Computed values

## DyFeAl [Amm2]
GGA-PBE results
ΔEf: -0.3 eV/atom

## Ru2Co2CuAl3 [P2/m]
GGA-PBE results
ΔEf: -0.4 eV/atom